DFT results

I41/amd YPO4(100) on I41/amd GdVO4(100) / r2SCAN+rVV10 with HSE06 band edges (remark: 4f levels left out) / valence band lineup (YPO4 measured from GdVO4): 0.0453 eV / conduction band lineup (YPO4 measured from GdVO4): 3.46 eV